DFT results

1. MgOSc2 in R-3m: SevenNet-l3i5 (machine-learned potential) bulk modulus 115 GPa
2. CrCs2F6Na in Fm-3m: HSE06 bulk modulus 38 GPa
3. Mg2PbSeTe4Zn2 in Cm: PET-OMat-S+D3(BJ) (machine-learned potential) bulk modulus 40 GPa
4. RuGe2 in P4/mmm: PBEsol bulk modulus 148 GPa
5. Ge5S2SeTe2 in R-3m: PET-MAD-S 1.6 (machine-learned potential) bulk modulus 57 GPa
6. Hf2S5SeSn in P3m1: PET-OMat-S+D3(BJ) (machine-learned potential) bulk modulus 41 GPa
7. CCd2LaOs2 in P4/mmm: PET-OMAD-S (machine-learned potential) bulk modulus 158 GPa
8. AgFe2Ni4Pt in P4/mmm: EAM (force field) bulk modulus 132 GPa
9. CdHg3Se3Te in Amm2: PBEsol bulk modulus 49 GPa
10. Ru5Ni2Ge4 in P3m1: MACE-MPA-0 (machine-learned potential) bulk modulus 216 GPa
11. Al3As2P in I-4m2: GFN1-xTB (tight binding) bulk modulus 68 GPa
12. SSb2Sr4 in I4/mmm: SevenNet-l3i5 (machine-learned potential) bulk modulus 33 GPa
13. AsSbTe3 in C2/m: BEEF-vdW bulk modulus 22 GPa
14. Al6HfZn2Zr3 in R3m: PET-OMat-S (machine-learned potential) bulk modulus 113 GPa
15. Al8Ni3Rh3Ru2 in P4/mmm: PET-OMat-S (machine-learned potential) bulk modulus 181 GPa
16. SeTe2Y4 in R-3m: PBEsol bulk modulus 63 GPa
17. AuPd4 in Immm: PET-OMat-S (machine-learned potential) bulk modulus 157 GPa
18. FeS4Zn3 in I-42m: PBEsol bulk modulus 78 GPa
19. HfN5Nb4 in C2/m: PET-OMat-S (machine-learned potential) bulk modulus 269 GPa
20. Ir2LiSc4 in R-3m: PBEsol bulk modulus 107 GPa
21. AuAg2InSn4 in P-3m1: MACE-MPA-0 (machine-learned potential) bulk modulus 50 GPa
22. Au2Ga2Ni3 in R-3m: r2SCAN bulk modulus 157 GPa
23. Cd2MgTe4Zn in P-42m: PBEsol bulk modulus 42 GPa
24. Sr2IrPt3In4 in P-4m2: HSE06 bulk modulus 91 GPa
25. AlAs3Ga4N2 in R3m: SevenNet-l3i5 (machine-learned potential) bulk modulus 75 GPa
26. Au4Ga3Pb3 in P3m1: r2SCAN bulk modulus 67 GPa
27. Ba2Mo2O5P in P4/mmm: HSE06 bulk modulus 174 GPa
28. BiCaCu in F-43m: PBEsol bulk modulus 55 GPa
29. BiC2GaSc4 in P-6m2, lattice fixed to that of Sc4GaC2Sb: HSE06 bulk modulus 109 GPa
30. MgN2Zr in I41/amd: PBEsol bulk modulus 198 GPa
31. Mg4SnSe5 in R-3m: MACE-MPA-0 (machine-learned potential) bulk modulus 58 GPa
32. Mg4Pb3SnSr4 in Pm: PET-OMAD-S (machine-learned potential) bulk modulus 34 GPa